BiMgZn (P-3m1), (10-13) surface; r2SCAN+rVV10; workfunction 4.2 eV
ScNi3H (Pm-3m), (111) surface, no spin; r²SCAN; E_surf 1.4 J/m^2
Ca9La2O9 (I4/mmm); r²SCAN; B0 84 GPa
Mn2NiTiVZr (Cm); r²SCAN; magnetic moment 0.3 Bohr magnetons per atom
BBa2CuO5 (P21/m); r²SCAN; magnetic moment 0.0 Bohr magnetons per atom
Mg3Ti2VN6 (C2/m); r²SCAN; G 142 GPa; elastic modulus 350 GPa
B8Ba4MnO24Ti3 (R-3c); r2SCAN+rVV10 (remark: the magnetic order is undecided); magnetic moment 0.1 Bohr magnetons per atom
YNiCoO4 (P21/m); r2SCAN+U; cell volume per atom 11 Å³/atom
Fe4Ge6Ni2Y3 (I4/mmm); GGA-PBEsol; cell volume per atom 16 Å³/atom
Ti4CoIr (C2/m); r²SCAN; computed bandgap 0.0 eV
TlCu3Ti2Se5 (Cmcm), double counting: fixed, bands: pbesol, kelvin: 600; PBEsol+DMFT at 600 K with a fixed double counting, paramagnetic; DMFT gap in the paramagnetic phase 0.0 eV; mass enhancement m*/m from DFT+DMFT 2.31; γ_DMFT per f.u. 69.9 mJ/(mol K²); maximum persistent local magnetic moment along one axis in the paramagnetic state (DMFT) 0.95 Bohr magnetons; maximum instantaneous local moment along a single axis (DMFT) 1.66 Bohr magnetons
AsSbSeTe2 (C2/m); r2SCAN+rVV10; cell volume per atom 29 Å³/atom
Hf2Ni9Zr (P-3m1); GGA-PBEsol; magnetic moment 0.0 Bohr magnetons per atom
IrO5Sr2 (P21/c); HSE; computed smallest direct gap 2.10 eV; mass density 6.81 g/cm³; energy relative to the most stable decomposition products 2 meV/atom
Bi3NbO5 (Pmn21); r2SCAN+rVV10; magnetic moment 0.0 Bohr magnetons per atom
BaHg2(AsO4)2 (P-1), (010) surface; r²SCAN; E_surf 0.4 J/m^2